{"compound": "BaCrHfO6", "space_group": "No. 7", "method": "DFT-r2SCAN", "energy of formation [eV per atom]": -2.92}
{"compound": "Zn4SnO5", "space_group": "Pmn21", "method": "r2SCAN+rVV10", "energy of formation [eV per atom]": -1.59}